Computed values

Hg$_5$MgSe$_3$Te$_3$ [P3m1] by PBE+D3(BJ) -> formation energy -0.30 eV/atom
MgSnO2 [P4mm] by DFT (LDA) (remark: doubtful: it includes the strain energy of another functional's geometry) -> formation energy -2.00 eV/atom
NbTaCN [Pmm2] by DFT (r2SCAN) -> formation energy -0.83 eV/atom
VTaHfC$_2$ [R3m] by DFT-PBEsol -> formation energy -0.62 eV/atom
CrMo$_2$N$_3$ [R$\bar{3}$] by DFT-PBE (remark: doubtful: it includes the strain energy of another functional's geometry) -> formation energy -0.42 eV/atom
Nb$_3$Ge (niobium-germanium) [Pm$\bar{3}$m] by DFT (r2SCAN) -> formation energy -0.23 eV/atom
Hf3Zr3AlPb [R-3] by LAK (remark: doubtful: it includes the strain energy of another functional's geometry) -> formation energy -0.06 eV/atom
Ca2TiSnO6 [P4/mmm] by DFT-PBE -> formation energy -2.53 eV/atom